Benchmark for Ta2N (P-3m1)

Lattice constant a: expt.: 3.048 Å (Mo2C type, pseudohexagonal) | calculated: PBEsol 3.079 Å; PBE 3.104 Å
Lattice constant c: expt.: 4.918 Å (Mo2C type, pseudohexagonal) | calculated: PBEsol 4.821 Å; PBE 4.881 Å